Calculated properties

compound, space group, theory, remark, magnetic moment per atom [μB per atom]
Be4SiP4, "P-43m, no. 215", r2SCAN meta-GGA, -, 0.00
InRu2O6, "P42/mnm, no. 136", r2SCAN meta-GGA, -, 0.00
Mn2Fe2OsF15, "R-3c, no. 167", r2SCAN+U, -, 0.00
bismuth sesquioxide, "Pnma, no. 62", r2SCAN+rVV10, -, 0.00
Mn4AsPo3, "P-6m2, no. 187", r2SCAN meta-GGA, -, 0.00
FeAuSi2, Cc, r2SCAN meta-GGA, -, 0.00
Mn3Cu3GaGe, "Amm2, no. 38", r2SCAN meta-GGA, -, 0.00
Mn2Co3Ga3, "Fmmm, no. 69", r2SCAN meta-GGA, -, 1.47
Si5O6N4H4, I-4, r2SCAN+rVV10, -, 0.00
Fe3O2F4, "P42/mnm, no. 136", r2SCAN meta-GGA, -, 0.00
Mn7Rh8S, Pm-3m, r2SCAN+rVV10, -, 1.98
CuTaTe3, "P2/m, no. 10", r2SCAN meta-GGA, -, 0.00
BiSbS, "P3m1, no. 156", r2SCAN+rVV10, -, 0.00
VSe2, Pnnm, r2SCAN+D4, -, 0.00
holmium vanadate, "I41/a, no. 88", r2SCAN meta-GGA, 4f moments left out, 0.00
Bi2FeO5, P21, r2SCAN+U+rVV10, the magnetic order is undecided, 0.17
TaFeSi, "Pnma, no. 62", DFT (PBEsol), -, 0.00
FeRhO3, "R3m, no. 160", r2SCAN+U, -, 0.00
ZrMo2O6, "P-31m, no. 162", r2SCAN meta-GGA, the magnetic order is undecided, 0.00
MnCoP2, Pmn21, r2SCAN meta-GGA, -, 0.00
copper cobaltite, "P-1, no. 2", r2SCAN+U, -, 0.00
BiSbCl8, "P-1, no. 2", rev-vdW-DF2, -, 0.00
Zn2FeScO5, P63/mmc, r2SCAN+U, -, 0.00
CoNiIr3In2, Aem2, r2SCAN meta-GGA, -, 0.55
Zn2GaSbSe2, "P-3m1, no. 164", r2SCAN+D4, -, 0.00
Pd2CuHg, "P4/mmm, no. 123", r2SCAN meta-GGA, -, 0.00
Ba(O2)3, "C2/c, no. 15", r2SCAN meta-GGA, -, 0.57
Zn5N3, "P63/mmc, no. 194", r2SCAN meta-GGA, -, 0.00
zinc aluminum selenide, "I41/a, no. 88", r2SCAN meta-GGA, -, 0.00
Cu2NbO4F, "Pnnm, no. 58", r2SCAN meta-GGA, -, 0.00
BiCuVO6, "P-1, no. 2", r2SCAN+rVV10, -, 0.00
PNO5, P21, r2SCAN+rVV10, -, 0.00